DFT results

Compound & Symmetry & Functional & Result \\
\hline
NiCoV4O12 & C2 & r2SCAN+U & MFP above which phonons contribute half of κ_L at 300 K from the Boltzmann transport equation with r²SCAN+U 7.0 nm; relative weight of four-phonon processes in the scattering of heat-conducting phonons at 300 K (r2SCAN+U Boltzmann transport) 25.3 %; Δκ_lat/κ_lat on full isotopic enrichment of every element (r2SCAN+U, 300 K) 0.13 % \\
barium cuprate (BaCuO2) & Cmcm & r2SCAN+U & MFP above which phonons contribute half of κ_L at 300 K from the Boltzmann transport equation with r²SCAN+U 38.0 nm; relative weight of four-phonon processes in the scattering of heat-conducting phonons at 300 K (r2SCAN+U Boltzmann transport) 5.2 % \\
BaGd2NiO5 & Immm & r2SCAN+U & MFP above which phonons contribute half of κ_L at 300 K from the Boltzmann transport equation with r²SCAN+U 8.1 nm; relative weight of four-phonon processes in the scattering of heat-conducting phonons at 300 K (r2SCAN+U Boltzmann transport) 13.8 % \\
LFP (LiFePO4) & Pnma & r2SCAN+U & MFP above which phonons contribute half of κ_L at 300 K from the Boltzmann transport equation with r²SCAN+U 11.9 nm; relative weight of four-phonon processes in the scattering of heat-conducting phonons at 300 K (r2SCAN+U Boltzmann transport) 11.2 % \\
Fe7O4(PO4)4 & P-1 & r2SCAN+U & MFP above which phonons contribute half of κ_L at 300 K from the Boltzmann transport equation with r²SCAN+U 14.6 nm; relative weight of four-phonon processes in the scattering of heat-conducting phonons at 300 K (r2SCAN+U Boltzmann transport) 16.0 % \\
Li5Cu6(P2O7)4 & P-1 & r2SCAN+U & MFP above which phonons contribute half of κ_L at 300 K from the Boltzmann transport equation with r²SCAN+U 14.9 nm; relative weight of four-phonon processes in the scattering of heat-conducting phonons at 300 K (r2SCAN+U Boltzmann transport) 15.0 % \\
NiGa2O4 & Imma & r2SCAN+U & MFP above which phonons contribute half of κ_L at 300 K from the Boltzmann transport equation with r²SCAN+U 247.9 nm; relative weight of four-phonon processes in the scattering of heat-conducting phonons at 300 K (r2SCAN+U Boltzmann transport) 3.0 % \\
Sr2CuTeO6 & I4/m & r2SCAN+U & MFP above which phonons contribute half of κ_L at 300 K from the Boltzmann transport equation with r²SCAN+U 11.7 nm; relative weight of four-phonon processes in the scattering of heat-conducting phonons at 300 K (r2SCAN+U Boltzmann transport) 14.1 %; κ_L/κ_L,bulk for 50 nm grains at 300 K (r2SCAN+U) 74.4 % \\
ZnNi4O5 & C2/m & r2SCAN+U & MFP above which phonons contribute half of κ_L at 300 K from the Boltzmann transport equation with r²SCAN+U 117.4 nm; relative weight of four-phonon processes in the scattering of heat-conducting phonons at 300 K (r2SCAN+U Boltzmann transport) 8.2 % \\
Na4CuO3 & Cc & r2SCAN+U & MFP above which phonons contribute half of κ_L at 300 K from the Boltzmann transport equation with r²SCAN+U 1.6 nm; relative weight of four-phonon processes in the scattering of heat-conducting phonons at 300 K (r2SCAN+U Boltzmann transport) 26.0 % \\
CaCu2O3 & Pmmn & r2SCAN+U & MFP above which phonons contribute half of κ_L at 300 K from the Boltzmann transport equation with r²SCAN+U 18.2 nm; relative weight of four-phonon processes in the scattering of heat-conducting phonons at 300 K (r2SCAN+U Boltzmann transport) 6.6 % \\
iron(III) antimonate (FeSbO4) & Cmmm & r2SCAN+U & MFP above which phonons contribute half of κ_L at 300 K from the Boltzmann transport equation with r²SCAN+U 58.6 nm; relative weight of four-phonon processes in the scattering of heat-conducting phonons at 300 K (r2SCAN+U Boltzmann transport) 4.0 % \\
pseudobrookite cobalt dititanate & - & r2SCAN+U & MFP above which phonons contribute half of κ_L at 300 K from the Boltzmann transport equation with r²SCAN+U 56.6 nm; relative weight of four-phonon processes in the scattering of heat-conducting phonons at 300 K (r2SCAN+U Boltzmann transport) 8.1 % \\
MgNb4VO12 & P1 & r2SCAN+U & MFP above which phonons contribute half of κ_L at 300 K from the Boltzmann transport equation with r²SCAN+U 42.8 nm; relative weight of four-phonon processes in the scattering of heat-conducting phonons at 300 K (r2SCAN+U Boltzmann transport) 4.7 % \\